Relaxed structures from a DFT study of the aqueous cleavage of the Si-N bond of Si(NH2)2(OH)-NHSiH3 (a cluster model of silicon nitride) by acetic acid; 3 further explicit waters

They can include metastable forms and fragments. Learned potentials proposed many of the starting structures.

An intermediate (2 C, 19 H, 3 N, 6 O and 2 Si atoms, singlet), relaxed in B3LYP-D4 in a continuum of water:
32
pbc="F F F"
N -1.051 0.134 -1.464
Si -0.409 -0.532 0.017
N 0.166 -2.137 -0.956
O 1.207 -0.245 0.345
N -1.344 -1.474 1.127
Si -2.299 -0.92 2.456
O 0.855 2.127 1.466
C -0.38 2.012 1.438
C -1.294 3.054 2.02
O -0.99 0.989 0.912
O 2.18 -1.281 -3.042
O 3.538 -1.295 -0.594
O 1.047 1.283 -2.923
H -1.358 -0.511 -2.192
H -1.749 0.868 -1.36
H 0.788 -1.901 -1.75
H 0.7 -2.771 -0.355
H 1.348 0.627 0.786
H 1.846 -0.355 -3.066
H -1.52 -0.173 3.477
H -3.452 -0.071 2.06
H -2.847 -2.138 3.113
H -0.613 -2.683 -1.337
H -1.953 3.44 1.227
H -0.723 3.877 2.466
H -1.939 2.588 2.781
H 2.79 -1.294 -2.271
H 4.224 -0.618 -0.491
H 2.723 -0.898 -0.198
H 0.297 0.942 -2.358
H -1.358 -2.485 0.996
H 1.571 1.843 -2.331
